FePtSr [Imma] ([100] axis strained uniaxially by -2.4%) was studied in GGA-PBE, where its DOS within ~0.2 eV of E_F equals 0.680 states/eV per atom, its DOS spin polarization near E_F equals -51.29 % and its highest spin moment of any atom equals 2.793 μB.